Within GGA-PBEsol, HfZrO4 in Pmmn (remark: doubtful: it includes the strain energy of another functional's geometry) is found to have a heat of formation of -3.58 eV atom⁻¹. Within PBE0@PBE, ZnSiS₃ in Cc, no. 9 (under uniaxial strain of -1.5% in the [001] direction) is found to have a calculated VBM–CBM gap of 4.22 eV. Within GGA-PBEsol, MnRh₂NiAl₄ in Cmmm, no. 65 is found to have an electronic DOS in a window of about ±0.4 eV centered on the Fermi energy of 0.453 states/eV per atom, a spin polarization around the Fermi energy of -26.23 % and a maximum spin magnetic moment on a single atom of 1.146 μB. CdCrTe₂ in R3m, no. 160 was studied in PET-OMat-S (machine-learned potential), where its heat of formation equals -0.14 eV atom⁻¹. Within GGA-PBE, CaBi2SnO6 in R-3 (+1.5% biaxial strain in the (0001) plane, other dimensions held) is found to have an elastic strain energy of 3.774 meV per atom and an avg. in-plane stress (+ = tension) of 2.684 GPa. Zn5S3Se2 in R3m (-1% uniaxial strain along [1-100]) was studied in Stillinger-Weber (force field), where its elastic strain energy equals 0.545 meV per atom and its uniaxial stress (tension positive) equals -0.828 GPa. Within GGA-PBEsol, CdHg₄S₅ in Imm2, no. 44 is found to have a lowest q = 0 optical phonon frequency ν_opt (minus sign if imaginary) of 23.19 cm⁻¹. Within CHGNet 0.3.0 (machine-learned potential), Mn2NiO3 in P-3m1 (-0.8% uniaxial strain along [0001]) is found to have a cell volume per atom of 10.7 Å³/atom. Nb₆PtPd in P4/mmm, no. 123 (under biaxial strain of +1% in the (110) plane) was studied in PET-OMAD-S (machine-learned potential), where its elastic strain energy equals 2.288 meV per atom and its avg. in-plane stress (+ = tension) equals 2.198 GPa. Within GGA-PBE, Zr₂Fe₂AsI in R3m, no. 160 (under 5 GPa) is found to have a calculated min. direct gap of 0.813 eV. Pb₂SnTiO₆ in R3m, no. 160 was studied in MACE-MPA-0 (machine-learned potential), where its energy relative to the P4/mmm phase equals -16.51 meV per atom. Within GGA-PBE, WV3O8 in Pmmm (+4.5% shear strain between [010] and [001]) is found to have an electronic DOS in a window of about ±0.4 eV centered on the Fermi energy of 0.513 states/eV per atom, a spin polarization around the Fermi energy of 72.13 %, a maximum spin magnetic moment on a single atom of 1.557 μB, an elastic strain energy of 3.343 meV per atom and a tangential stress of 2.314 GPa.